Calculated properties

Task: estimate the r2SCAN+rVV10 shifted to the HSE06 gap result for Cs2LiGaBi2 [Ibam].
Answer: computed optical absorption onset relative to Eg 0.42 eV, lowest photon energy with direct absorption coefficient α_dir ≥ 10 μm⁻¹ 1.69 eV, optical absorption coefficient for vertical transitions at a wavelength of 589 nm 25 per μm and ideal solar cell efficiency for a 0.5 μm thick absorber with direct absorption only 18.8 %